Computed values

With HSE, we obtain for SrMgAu2Si2 (space group P-3m1, No. 164) a formation energy of -0.47 eV/atom.

Calculations on Heusler NbRu2Ga (space group Fm-3m) with GGA-PBEsol yield a DOS near E_F (about ±0.2 eV) of 0.073 states/eV per atom, a polarization-averaged intraband plasma energy of 1.762 eV and a bulk resistivity × MFP, directional mean of 79.48 10⁻¹⁶ Ω m².

With HSE, we obtain for MgZn2Ge3 (space group Cmmm, No. 65) (remark: without LO-TO splitting) a highest optical phonon frequency at Γ of 218 cm-1.

Calculations on VTaCN (space group P-6m2) with GGA-PBEsol yield a second-order elastic constant C13 of 108.7 GPa, a second-order elastic constant C33 of 670.9 GPa, a second-order elastic constant C44 of 126.0 GPa, a polarization-averaged intraband plasma energy of 5.366 eV, an intraband plasma frequency ω_p (E ∥ ab) of 4.496 eV and a c-axis Drude plasma frequency of 6.779 eV.

With GGA-PBEsol, we obtain for KTl2TaO4 (space group Cm, No. 8) ((001) plane strained biaxially by -1.5%, remaining dimensions unchanged) a static dielectric constant ε_0 of 13.6.

Calculations on Na4AgCl5 (space group R-3m) with HSE yield a theoretical band gap of 4.54 eV.

With r2SCAN+SOC, we obtain for Ta3B4 (space group Immm, No. 71) a formation energy of -0.82 eV/atom.

Calculations on Ga4PAs2Sb (space group I-4, No. 82) (-3% uniaxial deformation along [110]) with LC-ωPBE (remark: without LO-TO splitting) yield a highest optical phonon frequency at Γ of 392 cm-1.

Calculations on Ca3MnC4 (space group C2/m, No. 12) with r²SCAN yield a DOS near E_F (about ±0.2 eV) of 0.287 states/eV per atom, a spin polarization near the Fermi level of -32.22 % and a largest on-site spin moment of 2.769 μ_B.

Calculations on RbNa2As (space group R-3m, No. 166) with SevenNet-0 (machine-learned potential) (remark: doubtful: it relaxed to a cell whose proportions differ from the given one's by over 8%) yield a volume of 33.1 Å^3/atom.

Calculations on Ti2PtAl3 (space group Cmmm, No. 65) with r2SCAN+SOC yield a formation energy of -0.72 eV/atom.

With SevenNet-l3i5 (machine-learned potential), we obtain for Ag2B2TeSe3 (space group C2, No. 5) a largest normal-mode wavenumber at the simulation cell's Brillouin-zone center of 561.9 cm-1.

With DFT-LDA, we obtain for TiIrSi2 (space group Pmc2_1, No. 26) a volume of 13.7 Å^3/atom.

Calculations on In2Ga2AlN5 (space group R3m) with GGA-PBEsol yield an electron band mass of 0.09 m_e.

Calculations on Ba2CoSi (space group R3m, No. 160) with r²SCAN yield a mass density of 4.490 g/cm3, an average nearest-neighbour interatomic distance of 2.827 angstrom, a lattice parameter along the a axis of 4.136 angstrom, a lattice parameter c of 27.09 angstrom and an avg. NN distance at the Si site (3 neighbors) of 2.388 angstrom.

With HSE, we obtain for YHfZn4 (space group P4/mmm) (remark: doubtful: it includes the strain energy of another functional's geometry) a formation energy of -0.15 eV/atom.

With optB88-vdW, we obtain for Al5As4Sb (space group I-4m2, No. 119) (remark: doubtful) an electron band mass of 0.36 m_e.

Calculations on H4ZnO2Br2 (space group C2/m, No. 12) with GGA-PBEsol yield a lowest ω_opt(Γ) (< 0 if imaginary) of -102.5 cm-1.

Calculations on TiSiO4 (space group P63mc) with evGW0@r2SCAN yield a theoretical band gap of 7.45 eV.

With GGA-PBEsol, we obtain for Sb2GeO5 (space group Cmc21) a volume of 14.1 Å^3/atom.

Calculations on Ag2N2C2SO (space group Pm) with rVV10 yield a B_0 of 17 GPa.

Calculations on LuCoH6 (space group R-3m) (on the lattice of LaCoH6) with TPSS yield a theoretical band gap of 1.70 eV.

Calculations on AgIr2Sn2 (space group P-3m1, No. 164) with vdW-DF-cx yield a formation energy of -0.06 eV/atom.

Calculations on BaGa2Se2Te2 (space group Cccm, No. 66) with GGA-PBEsol yield a volume of 31.4 Å^3/atom.

With GGA-PBEsol, we obtain for ScIn2AlN4 (space group P2/m, No. 10) a transverse elastic wave velocity in the polycrystal of 4.216 km/s and a Θ_D (elastic) of 623.1 K.

With HSE, we obtain for C4SiGe3 (space group R3m, No. 160) a formation energy of 0.86 eV/atom.

Calculations on Sr2AsI (space group R-3m, No. 166) (-1.5% uniaxial deformation along [1-100]) with r²SCAN yield a strain-induced change in total energy of 1.298 meV/atom and a uniaxial tensile stress (negative in compression) of -0.762 GPa.

Calculations on Ta2CSi (space group Pmc2_1, No. 26) with r²SCAN yield a mass density of 11.91 g/cm3, an average nearest-neighbour interatomic distance of 2.224 angstrom, a lattice parameter along the a axis of 3.155 angstrom, a lattice parameter b of 5.656 angstrom, a lattice parameter c of 6.285 angstrom and an avg. 1NN shell distance (Ta site) of 2.709 angstrom.

With LAK, we obtain for TiRu2PtAl2 (space group Cmmm, No. 65) (remark: doubtful: it includes the strain energy of another functional's geometry) a formation energy of -0.98 eV/atom.

With HSE, we obtain for La2YLuO6 (space group P2_1/c, No. 14) a theoretical minimum direct band gap of 6.432 eV.

With SevenNet-l3i5 (machine-learned potential), we obtain for MgCdZn2S4 (space group R3m) a formation energy of -0.90 eV/atom.

Calculations on Rb2SrMgBi2 (space group P-4m2, No. 115) with GGA-PBEsol (remark: without LO-TO splitting) yield a highest optical phonon frequency at Γ of 177 cm-1.